FeCoPtAu5 intermetallic (Pmm2, orthorhombic) by HISS -> calculated band-gap energy 0.00 eV
Tl2Ag2SeS (I-4m2) by HSE06 -> calculated band-gap energy 1.09 eV
SrLi2GeS3Se (Cm, monoclinic) by WC -> calculated band-gap energy 1.91 eV
orthorhombic Ni2Si by HSE06 -> calculated band-gap energy 0.00 eV; vs experiment: band gap = 0 eV (metallic, no gap)
ScTaMoIr intermetallic (F-43m, cubic), in the unit cell of TiTaMoIr by HSE06 -> calculated band-gap energy 0.00 eV
Al4Ga2P3As3 (Pm, monoclinic) by mBJ -> calculated band-gap energy 2.03 eV
Ti2MoGe6 (C222), on the lattice of V2MoGe6 by WC -> calculated band-gap energy 0.00 eV
V2GaC (vanadium gallium carbide) (P63/mmc, hexagonal), (10-10) biaxial strain, ε = +2.4% by HSE06 -> calculated band-gap energy 0.00 eV
Hf4FeCuP2 (Pm), +3% uniaxial strain along [001], other dimensions held by r2SCAN -> calculated band-gap energy 0.00 eV
Ta2Te8ICl (C2, monoclinic) by LDA -> calculated band-gap energy 0.28 eV
HfTiTl4Al6 intermetallic (I-42m, tetragonal) by PBEsol -> calculated band-gap energy 0.00 eV
ZnSiPSb (Cc, monoclinic) by TASK -> calculated band-gap energy 1.46 eV
SiBi4Te7 (P-3m1, trigonal), pressure: 4 GPa by r2SCANh (remark: doubtful) -> calculated band-gap energy 0.65 eV
Cr3S4 (chromium sulfide) (R-3, rhombohedral), pressure: 8 GPa by PBEsol+DMFT -> calculated band-gap energy 0.00 eV
Se (C2221, orthorhombic), uniaxially strained by -2% along [010] by GW (G₀W₀@r2SCAN) -> calculated band-gap energy 1.68 eV; vs experiment: unstrained Se (P3121): band gap = 1.74 eV
MgPbSnS3 (magnesium lead tin sulfide) (P3m1, trigonal) by GW (G₀W₀@HSE06) -> calculated band-gap energy 0.65 eV